Si(100)-(2×1), with one H on each dimer atom, gain peak (mostly the symmetric C-H stretch of CH3 bonded to O; the higher in wavenumber of 2 such) in the infrared difference spectrum (after less before, reacting groups only, field normal to the surface, 20 cm-1 line width) of the step Si-H* + SiPh(OMe)3 → Si-SiPh(OMe)2* + MeOH, 1.2 nm² cell by r²SCAN+rVV10 (remark: not checked against measurements; the product may have lower forms) => increase in infrared intensity per cell (equivalent single line of the same height) 18 km/mol
α-cristobalite SiO2(101) with 4.9 single silanols per nm², gain peak (mostly the O-H stretch of hydrogen-bonded OH bonded to Si) in the infrared difference spectrum (after less before, reacting groups only, field normal to the surface, 20 cm-1 line width) of the step O-Ru(C5H5)* + HCOOH → O-Ru(O2CH)* + CpH (earlier: RuCp2 binds at O-H and loses Cp as CpH), 1.6 nm² cell by r²SCAN+rVV10 (remark: not checked against measurements; the product may have lower forms) => increase in infrared intensity per cell (equivalent single line of the same height) 200 km/mol
β-Si₃N₄(0001) covered with NH₂ (6.0 nm⁻²) and NH (6.0 nm⁻²), gain peak (mostly the N-H stretch of hydrogen-bonded NH2 bonded to Si) in the infrared difference spectrum (after less before, reacting groups only, field normal to the surface, 20 cm-1 line width) of the step N-HfCl2(NH2)* + NH3 → N-HfCl(NH2)2* + HCl (earlier: HfCl4 binds at N-H and loses Cl as HCl, then NH3 replaces the grafted group's Cl with NH2, releasing HCl), cell area 1.5 nm² by r²SCAN+rVV10 (remark: not checked against measurements; the product may have lower forms) => increase in infrared intensity per cell (equivalent single line of the same height) 28 km/mol
clean W(110) surface, gain peak (mostly the C-C stretch of CH bonded to two C and Ru) in the infrared difference spectrum (after less before, reacting groups only, field normal to the surface, 20 cm-1 line width) of the step RuCp2 → Ru(C5H5)* + C5H5*, cell area 1.1 nm² by r²SCAN+rVV10 (remark: not checked against measurements; the product may have lower forms) => increase in infrared intensity per cell (equivalent single line of the same height) 1.8 km/mol
hydroxylated α-Al₂O₃(0001) surface with 15.3 bridging OH groups per nm², gain peak (mostly the symmetric C-H stretch of CH3 bonded to C) in the infrared difference spectrum (after less before, reacting groups only, field normal to the surface, 20 cm-1 line width) of the step Ru(dmbd)(CO)3 → Ru(dmbd)(CO)2* + CO (dmbd = 2,3-dimethylbutadiene), cell area 1.4 nm² by r²SCAN+rVV10 (remark: not checked against measurements; the product may have lower forms) => increase in infrared intensity per cell (equivalent single line of the same height) 31 km/mol
clean Ru(0001) surface, gain peak (mostly the umbrella of CH3 bonded to Si; the lower in wavenumber of 2 such) in the infrared difference spectrum (after less before, reacting groups only, field normal to the surface, 20 cm-1 line width) of the step SiMe3* → SiMe2* + Me* (earlier: SiMe3(NMe2) dissociates at its bond to NMe2), cell area 1.0 nm² by r²SCAN+rVV10 (remark: not checked against measurements; the product may have lower forms) => increase in infrared intensity per cell (equivalent single line of the same height) 2.9 km/mol